DFT results

crystal; space group; case; method; result; measured
V4W5Mo3O34; P1; -; r²SCAN+rVV10; "mass density 5.62 g cm⁻³; formation energy with respect to competing phases 39 meV atom⁻¹; cohesive energy per atom 6.12 eV atom⁻¹"; -
Sr2CoNbO6; Fm-3m; -; r²SCAN+U; "mass density 5.99 g cm⁻³; formation energy with respect to competing phases -18 meV atom⁻¹"; -
thortveitite-type Sc2Ge2O7; C2/m; -; DFT-r2SCAN; "mass density 4.20 g cm⁻³; formation energy with respect to competing phases 11 meV atom⁻¹; cohesive energy per atom 6.01 eV atom⁻¹"; -
vanadium pentoxide; Pnma, No. 62; -; r²SCAN+U+rVV10; mass density 3.00 g cm⁻³; V2O5 (Pmmn): density = 3.36 g/cm³ (293 K)
MgBeCl4; Cmcm, No. 63; -; r²SCAN+rVV10; "mass density 2.38 g cm⁻³; formation energy with respect to competing phases 49 meV atom⁻¹; cohesive energy per atom 3.73 eV atom⁻¹"; -
K2FeGeSi2O9; P-1; -; r²SCAN+U; "mass density 3.53 g cm⁻³; formation energy with respect to competing phases 68 meV atom⁻¹"; -
LiMgNiZn3; C2, No. 5; -; DFT-HSE06; "mass density 5.25 g cm⁻³; formation energy with respect to competing phases 19 meV atom⁻¹"; -
CsSi21As3; Cmmm; no spin; DFT-r2SCAN; "mass density 2.81 g cm⁻³; cohesive energy per atom 4.36 eV atom⁻¹"; -